DFT results

Ti3O [R-3c], (10-10) surface; r²SCAN; work function: 3.24 eV
C3Nb2Zr [P4/nmm, #129], (111) surface plane; r²SCAN; work function: 3.34 eV
Ti3SnO [Cmcm], (130) surface; r²SCAN; work function: 3.93 eV
GeNb5Sb2 [I4/mcm, #140], (100) surface plane; r²SCAN+rVV10; work function: 4.23 eV
Sc8Hf3TaN12 [C2/m], (101) surface; r²SCAN; work function: 1.94 eV
Pd2B [Pnnm], (120) surface; r²SCAN; work function: 5.01 eV
H4LiPd3 [I4/mmm, #139], (100) surface plane; r²SCAN; work function: 4.45 eV
TiP-type HfAs [P63/mmc], (10-10) surface; r²SCAN; work function: 4.08 eV
Mg10N [C2/m, #12], (001) surface plane; r²SCAN; work function: 3.85 eV
Mg2SbN [Cmcm], (010) surface; r²SCAN; work function: 4.94 eV
MoSi3Tc4 [Cmcm, #63], (201) surface plane; r²SCAN; work function: 4.56 eV
Al4Pt3Si4 [Ibam, #72], (010) surface plane; r²SCAN; work function: 4.46 eV
ReTa3 [P4/mmm, #123], (110) surface plane; r²SCAN; work function: 4.72 eV
TiCoB4 [Pbam], (041) surface, no spin; r²SCAN; work function: 4.84 eV
covellite copper(II) sulphide, (11-20) surface plane; r²SCAN; work function: 5.46 eV
Co2NiPt [P4_2/mmc, #131], (111) surface plane; r²SCAN; work function: 4.68 eV